DFT results

## Sr2CP2Cl2 [C2/m], -1% biaxial strain in the (001) plane
PBE0@PBE results
calculated E$_{gap}$: 2.91 eV

## A15 Mo3Pt [Pm-3n], -1.6% uniaxial strain along [111]
GGA-PBEsol results
calculated E$_{gap}$: 0.00 eV
expt.: unstrained Mo3Pt (A15, Pm-3n): band gap 0 eV (a metal, no gap)